First-principles data

* InGaZnO4 (amorphous, low density, 5.24 g/cm³), O atom (bonded to 1 In, 1 Ga and 2 Zn at 1.89 to 2.21 Å), undefected host, quenched structure no. 7: LAK on r2SCAN geometries (remark: such values missed their lab check; a learned potential made the glass) NQCC C_Q for ¹⁷O 1.58 MHz